- Hf1 Se1 Te1 (space group P21/m, No. 11): HSE03 calculated band gap 0.1 eV
- As2 Ga5 N2 P1 (space group R3m, No. 160), (0001) in-plane biaxial strain of -1.6%: PBEsol volume 17 Å³/atom
- Bi1 Fe1 O1 (space group R-3m, No. 166): SevenNet-0 (machine-learned potential) (remark: without LO-TO splitting) highest zone-center phonon 371 cm-1
- carbon dioxide-III, ε_[100] = +1.2%, uniaxial: PBEsol+D3 hole mass (harmonic mean over directions) 2.646 m_e
- YNiGe2 (space group Cmcm), +3% biaxial strain in the (010) plane: PBEsol density of states within about 0.2 eV of the Fermi level 0.389 states/eV per atom, energy relative to the unstrained cell 10.70 meV/atom, mean in-plane stress, positive in tension 3.529 GPa
- Hg1 S1 Se2 Zn2 (space group Cmc21, No. 36): PBEsol elastic Debye temperature 229.0 K
- Al1 Hf2 N5 Ti1 W1 (space group Imm2, No. 44), ε_[010] = -2%, uniaxial: PBEsol calculated band gap 0.0 eV
- Be1 Mg1 Se6 Zn4 (space group P3m1, No. 156): PBE0-1/3 calculated smallest direct gap 3.985 eV
- Se2 Sn1 Sr1 (space group P4/mmm, No. 123): r²SCAN shear modulus (Hill average) 27.10 GPa, Young's modulus (Hill average) 68.62 GPa, energy relative to the Cm structure 13.13 meV/atom, Poisson's ratio (Hill average) 0.266, longitudinal speed of sound in a polycrystal 4.049 km/s
- Al2 Bi1 In8 P8 Sb1 (space group Pm, No. 6), (010) in-plane biaxial strain of -1%: HSE06 calculated smallest direct gap 0.602 eV
- Ta2Co5NiAl4 (space group I4/mmm): r²SCAN formation energy -0.4 eV/atom
- As1 Ga3 P1 Sb1 (space group P3m1, No. 156): PET-OMat-S (machine-learned potential) formation energy -0.2 eV/atom
- Cr2 Mn1 V5 (space group I4/mmm, No. 139): PBEsol density of states within about 0.2 eV of the Fermi level 1.045 states/eV per atom, Young's modulus (Hill average) 155.3 GPa, elastic constant C11 392.1 GPa, elastic constant C12 154.8 GPa, elastic constant C13 152.2 GPa, elastic constant C33 394.4 GPa
- Hf3 In2 Ir2 Mg1 Ni1 (space group Amm2, No. 38): SevenNet-0 (machine-learned potential) (remark: doubtful: it relaxed to a cell whose proportions differ from the given one's by over 8%; without LO-TO splitting) highest zone-center phonon 288 cm-1
- Au1 In1 (space group Pnma, No. 62): r²SCAN volume 21 Å³/atom
- Ag3 Al4 Co2 In1 (space group Amm2, No. 38): HSE06 density of states within about 0.2 eV of the Fermi level 0.209 states/eV per atom, spin polarisation near the Fermi level 2.83 %, largest spin moment on one atom 1.008 μB